Simulation summary

compound, symmetry, system, functional, result
ordered Hf0.5Zr0.5O2, P-4m2, ε_biax = +1.6% in the (110) plane, PBEsol, "lowest zone-centre optic mode frequency (negative when imaginary) 61.36 1/cm; orientationally averaged electronic relative permittivity εr,∞ 5.333"
PbZrO3, Pm-3m, P = 5 GPa, PET-MAD-S 1.6 (machine-learned potential), lowest zone-centre optic mode frequency (negative when imaginary) -149.2 1/cm
ZnSiO3, R32, -, PBEsol, lowest zone-centre optic mode frequency (negative when imaginary) 87.16 1/cm
GaSbSeTe2, -, 2D slab, MACE-MPA-0 (machine-learned potential), lowest zone-centre optic mode frequency (negative when imaginary) -42.76 1/cm